compound & symmetry & case & method & result \\
\hline
monoclinic V2IrTe6 & No. 12 & - & PBEsol+DMFT & largest lasting moment of a d shell in the paramagnet 2.093 μB; largest instantaneous moment of a d shell 2.608 μB \\
Fe2Zr2CSi2 & C2/m & (100) surface, 7.9 Å film & PBEsol+DMFT & largest lasting moment of a d shell in the paramagnet 1.603 μB; largest instantaneous moment of a d shell 2.189 μB; mass enhancement of the quasiparticles 2.637 \\
cubic PdSe2 & No. 205 & palladium-site beryllium, 1 out of 16 & PBEsol+DMFT & largest lasting moment of a d shell in the paramagnet 0.094 μB; largest instantaneous moment of a d shell 0.894 μB \\
tetragonal Ti2Co3Al & No. 123 & neutral missing cobalt atom (next to 4 Al and 4 Ti), calculated in a cell of 24 atoms & PBEsol+DMFT & largest lasting moment of a d shell in the paramagnet 0.525 μB; largest instantaneous moment of a d shell 1.612 μB \\
orthorhombic LiMnO2 & No. 70 & - & PBEsol+DMFT & largest lasting moment of a d shell in the paramagnet 3.871 μB; largest instantaneous moment of a d shell 3.950 μB \\
tetragonal Co8Li3ZnGe4 & No. 139 & - & PBEsol+DMFT & largest lasting moment of a d shell in the paramagnet 0.139 μB; largest instantaneous moment of a d shell 1.364 μB; mass enhancement of the quasiparticles 1.478 \\
VCo4Al5 & P4/mmm & - & PBEsol+DMFT & largest lasting moment of a d shell in the paramagnet 0.273 μB; largest instantaneous moment of a d shell 1.871 μB; mass enhancement of the quasiparticles 1.363 \\
tetragonal ErFe2Si2 & No. 139 & - & PBEsol+DMFT & largest lasting moment of a d shell in the paramagnet 0.394 μB; largest instantaneous moment of a d shell 1.718 μB \\
Au & Fm-3m & Mo substituting for Au, 1 in 27 & PBEsol+DMFT & largest lasting moment of a d shell in the paramagnet 2.875 μB; largest instantaneous moment of a d shell 3.235 μB \\
hexagonal Ti5Ge3O & No. 193 & - & PBEsol+DMFT & largest lasting moment of a d shell in the paramagnet 0.148 μB; largest instantaneous moment of a d shell 1.644 μB \\
tetragonal RuCu8 & No. 139 & - & PBEsol+DMFT & largest lasting moment of a d shell in the paramagnet 0.418 μB; largest instantaneous moment of a d shell 1.489 μB; mass enhancement of the quasiparticles 1.212 \\
HfZr3TiN5 & I4mm & O substituting for N (next to 1 Hf, 1 Ti and 4 Zr), 10% O & PBEsol+DMFT & largest lasting moment of a d shell in the paramagnet 0.200 μB; largest instantaneous moment of a d shell 1.474 μB \\
HfMn2Pt9 & P4/mmm & neutral Pt vacancy (site 2 of 4), 24-atom cell & PBEsol+DMFT & largest lasting moment of a d shell in the paramagnet 4.037 μB; largest instantaneous moment of a d shell 4.128 μB \\
tetragonal VSnO4 & No. 109 & - & PBEsol+DMFT & largest lasting moment of a d shell in the paramagnet 0.998 μB; largest instantaneous moment of a d shell 1.527 μB \\
hexagonal Fe3Sn & No. 194 & tin-site chromium, 1 out of 6 & PBEsol+DMFT & largest lasting moment of a d shell in the paramagnet 1.628 μB; largest instantaneous moment of a d shell 2.525 μB \\
monoclinic Fe2Pd8Sb & No. 12 & (100) surface, 6.7 Å slab & PBEsol+DMFT & largest lasting moment of a d shell in the paramagnet 3.108 μB; largest instantaneous moment of a d shell 3.183 μB \\
CoPtNi3 & I4mm & - & PBEsol+DMFT & largest lasting moment of a d shell in the paramagnet 1.366 μB; largest instantaneous moment of a d shell 1.798 μB \\
Fe2HfSi2 & Pbcm & (010) surface, 3.5 Å film & PBEsol+DMFT & largest lasting moment of a d shell in the paramagnet 1.016 μB; largest instantaneous moment of a d shell 2.011 μB; mass enhancement of the quasiparticles 2.136 \\
tetragonal MnCu4S5 & No. 82 & (100) surface, 12.1 Å slab & PBEsol+DMFT & largest lasting moment of a d shell in the paramagnet 2.059 μB; largest instantaneous moment of a d shell 2.691 μB \\
tetragonal SrVCoP2 & No. 119 & - & PBEsol+DMFT & largest lasting moment of a d shell in the paramagnet 0.563 μB; largest instantaneous moment of a d shell 1.939 μB; mass enhancement of the quasiparticles 1.514 \\
TiMnIrSn & F-43m & neutral Ir-on-Sn antisite, 32-atom cell & PBEsol+DMFT & largest lasting moment of a d shell in the paramagnet 1.926 μB; largest instantaneous moment of a d shell 2.614 μB \\
hexagonal Na2NbVS4 & No. 187 & - & PBEsol+DMFT & largest lasting moment of a d shell in the paramagnet 0.194 μB; largest instantaneous moment of a d shell 1.875 μB \\
rhombohedral PtNi2Cu3 & No. 166 & (0001) surface, 12.5 Å slab & PBEsol+DMFT & largest lasting moment of a d shell in the paramagnet 0.671 μB; largest instantaneous moment of a d shell 1.023 μB; mass enhancement of the quasiparticles 2.097 \\
monoclinic CoNi2Se4 & No. 12 & (010) surface, 3.6 Å slab & PBEsol+DMFT & largest lasting moment of a d shell in the paramagnet 0.248 μB; largest instantaneous moment of a d shell 1.544 μB; mass enhancement of the quasiparticles 1.291 \\